In2NSb (Pmc21, #26); PBEsol+D3(BJ); ΔH_f: 0.1 eV atom⁻¹